Calculated properties

Cd$_{7}$S$_{6}$Se (#1), zinc-on-cadmium substitution (site 4 of 7), 1 in every 14 substituted; HSE06; calculated maximum gap around the Fermi energy 1.979 eV; calculated energy gap between occupied and unoccupied states 1.979 eV
MgCdZnSe$_{3}$ (#8); PBEsol; calculated maximum gap around the Fermi energy 1.295 eV; calculated energy gap between occupied and unoccupied states 1.295 eV